formula  symmetry  case  theory  remark  result
Dy2Pd2Pb  P4/mbm  neutral Pb vacancy, Pb-rich  DFT-r2SCAN  -  formation energy before relaxation 2.32 eV
AgScO2(11-20) [R-3m] on a Ga2S3(010) [Cc] substrate  -  -  r²SCAN+rVV10  -  W_sep 0.72 J m-2; potential step due to the interface dipole -2.69 eV
monoclinic Hf2PtAu6  C2/m, no. 12  -  DFT-r2SCAN  -  principal EFG component Vzz at the Hf site 5.73 ×10²¹ V/m²; Hf NQCC (absolute value) 467 MHz; highest nuclear quadrupole resonance frequency of hafnium 98.4 MHz; principal EFG component Vzz at the Pt site -17.2 ×10²¹ V/m²; electric field gradient asymmetry η at the platinum nucleus 0.27
Co2Si on Si(111), with segregated Y  -  -  DFT-r2SCAN  -  interfacial energy γ 0.10 J m-2
tetragonal La5Au2Zn  I4/mcm, no. 140  -  DFT-r2SCAN  -  principal EFG component Vzz at the Au site 10.0 ×10²¹ V/m²; electric field gradient asymmetry η at the gold nucleus 0.73; Au NQCC (absolute value) 133 MHz; highest nuclear quadrupole resonance frequency of gold 72.0 MHz
monoclinic AgAuBr4  C2/c, no. 15  197Au Mössbauer spectrum  r²SCAN+rVV10  -  ΔEQ(Au) 0.18 mm/s; principal EFG component Vzz at the Au site 1.63 ×10²¹ V/m²; electric field gradient asymmetry η at the gold nucleus 0.50
MnP-type IrSi  Pnma, no. 62  -  DFT-r2SCAN  -  principal EFG component Vzz at the Ir site 26.2 ×10²¹ V/m²; electric field gradient asymmetry η at the iridium nucleus 0.15; Ir NQCC (absolute value) 517 MHz; highest nuclear quadrupole resonance frequency of iridium 260 MHz; electric field gradient asymmetry η at the silicon nucleus 0.18
orthorhombic Y3Au4Ge4  Immm, no. 71  197Au Mössbauer spectrum  DFT-r2SCAN  -  ΔEQ(Au) -1.04 mm/s; principal EFG component Vzz at the Au site -8.77 ×10²¹ V/m²; electric field gradient asymmetry η at the gold nucleus 0.87
o-MgB12C2  -  H interstitial, Δμ at the growth limit of lowest defect ΔHf  r²SCAN with HSE06 band edges  -  formation energy for EF in the middle of the band gap 2.00 eV
orthorhombic La2Pd2Au  Cmmm, no. 65  197Au Mössbauer spectrum  DFT-r2SCAN  -  ΔEQ(Au) -3.13 mm/s; principal EFG component Vzz at the Au site -29.5 ×10²¹ V/m²; electric field gradient asymmetry η at the gold nucleus 0.08
Cu3NbS4(110) [P-43m] on a GdGaO3(001) [Pnma] substrate  -  -  r²SCAN+rVV10  -  W_sep 1.00 J m-2; potential step due to the interface dipole 1.89 eV
BaLa2O4  Pnma  La on Ba's site, in the growth that favours it most  r²SCAN with HSE06 band edges  further charges may be stable  formation energy for EF in the middle of the band gap -0.87 eV
monoclinic Sr3Ge2N2  P21/m, no. 11  electron transport  HSE06 + spin-orbit coupling  -  Seebeck coefficient α for a doping density of 1e+18/cm³ at 600 K -6 uV/K; Seebeck coefficient α for a doping density of 1e+19/cm³ at 600 K -6 uV/K; Seebeck coefficient α for a doping density of 1e+20/cm³ at 600 K -6 uV/K
rhombohedral ScSb3Te6  R-3m, no. 166  Mn substituting for Sc, Δμ at the growth limit of lowest defect ΔHf  r²SCAN+rVV10 with HSE06 band edges  further charges may be stable  formation energy for EF in the middle of the band gap -0.10 eV
trigonal Ba3YZr2O9  P-3m1, no. 164  -  DFT-r2SCAN  -  Curie temp. 66 K; spin-wave exchange stiffness D 533 meV Å²; exchange stiffness constant 0.89 pJ/m
orthorhombic YFeAl2  Cmcm, no. 63  -  r²SCAN + spin-orbit coupling  -  orbital magnetic moment of yttrium with spins along the b axis -0.007 Bohr magnetons; orbital magnetic moment of iron with spins along the b axis 0.067 Bohr magnetons; orbital moment μL of Y for spins parallel to the a axis -0.007 Bohr magnetons; orbital moment μL of Fe for spins parallel to the a axis 0.056 Bohr magnetons
Pnma BiF3(010) on P-4m2 HgCdTe2(001) [zincblende (100)]  -  -  r²SCAN+rVV10 with HSE06 band edges  this method missed its lab check  barrier height for electrons going from the substrate to the film 0.61 eV
monoclinic Cu2HgSiSeS3  Cm, no. 8  -  DFT-r2SCAN  -  single-axis rms displacement u_rms (Cu, 0 K) 0.054 Å; single-axis rms displacement u_rms (Hg, 0 K) 0.044 Å; single-axis rms displacement u_rms (Si, 0 K) 0.048 Å; single-axis rms displacement u_rms (Se, 0 K) 0.042 Å; single-axis rms displacement u_rms (S, 0 K) 0.050 Å
rhombohedral Sn3As2Te2S4  R-3m, no. 166  positive charge carriers (holes)  HSE06 + spin-orbit coupling  -  (S²σ/τ)_max at T = 300 K 12 ×10¹⁰ W/(m K² s); (S²σ/τ)_max at T = 600 K 32 ×10¹⁰ W/(m K² s); (S²σ/τ)_max at T = 900 K 49 ×10¹⁰ W/(m K² s)
NiGeSbO6  P-31c  -  r²SCAN+U shifted to the HSE06 gap  -  refractive index at 589 nm 1.22
cubic Fe3RhO  Pm-3m, no. 221  -  DFT-r2SCAN  -  B/G 15.4; transverse sound velocity 1.11 km s⁻¹; average acoustic velocity 1.27 km s⁻¹; T_Debye 166 K
CaAl2Sb2O7  R32  -  DFT-r2SCAN  -  rms vibrational amplitude of calcium in the c direction at 298 K 0.093 Å; root-mean-square displacement of calcium perpendicular to the c axis at 298 K 0.094 Å; rms vibrational amplitude of aluminum in the c direction at 298 K 0.091 Å; root-mean-square displacement of aluminum perpendicular to the c axis at 298 K 0.081 Å; rms vibrational amplitude of antimony in the c direction at 298 K 0.086 Å; root-mean-square displacement of antimony perpendicular to the c axis at 298 K 0.087 Å
Gd6OsO12  R-3  -  DFT-r2SCAN  -  Os NQCC (absolute value) 348 MHz; highest nuclear quadrupole resonance frequency of osmium 196 MHz
hexagonal KNbS2  P63/mmc, no. 194  -  r²SCAN + spin-orbit coupling  The undoped crystal's own electrons and holes change the coefficient by 10 μV/K or more up to 10¹⁸ per cm³ at 900 K, and the second set's often at heavier doping and lower temperature too. Those values hang on the gap, and on giving electrons and holes the same relaxation time. r2SCAN usually makes a gap too narrow. HSE06 gives these bands a gap of 1.29 eV  600 K thermoelectric power (TEP) without doping 95 uV/K; 900 K thermoelectric power (TEP) without doping 51 uV/K
orthorhombic ZrNbO4  Cmmm, no. 65  -  r²SCAN shifted to the HSE06 gap  -  α_dir(589 nm) 22 per μm
orthorhombic WCrP2  Imm2, no. 44  -  r²SCAN + spin-orbit coupling  -  orbital magnetic moment of chromium with spins along the b axis 0.034 Bohr magnetons; orbital moment of Cr for c-axis magnetisation 0.030 Bohr magnetons
trigonal HgSbP  P3m1, no. 156  -  r²SCAN+rVV10  -  principal EFG component Vzz at the Hg site -11.0 ×10²¹ V/m²; electric field gradient asymmetry η at the mercury nucleus 0.00; Hg NQCC (absolute value) 103 MHz; highest nuclear quadrupole resonance frequency of mercury 51.3 MHz
triclinic Li8Ta2O9  P-1, no. 2  W substituting for Ta, Wyckoff site 2i, x = 0.24, y = 0.13, z = 0.64  r²SCAN with HSE06 band edges  -  charge-state transition level (+/0) referenced to the VBM 4.30 eV; charge-state transition level (+/0) under the CBM 1.26 eV; charge-state transition level (0/-) referenced to the VBM 5.03 eV; charge-state transition level (0/-) under the CBM 0.54 eV; charge-state transition level (-/2-) referenced to the VBM 5.15 eV; charge-state transition level (-/2-) under the CBM 0.42 eV
TiCoPt2  P4/mmm  -  r²SCAN + spin-orbit coupling  -  magnetocrystalline anisotropy K -0.33 MJ/m³; MCA energy -0.12 meV per magnetic atom
CdS(0001)A [P63mc] on a PbS(111) [Fm-3m] substrate  -  -  r²SCAN+rVV10  -  W_sep 0.64 J m-2; shortest interatomic distance across the interface 2.57 Å; potential step due to the interface dipole 0.60 eV
rhombohedral MgHfZr2  R-3m, no. 166  -  DFT-r2SCAN  -  number of electrons per f.u. not assigned to any atom 0.03
MnIr2Te6  C2/m  -  DFT-r2SCAN  -  Ir NQCC (absolute value) 159 MHz; highest nuclear quadrupole resonance frequency of iridium 91.5 MHz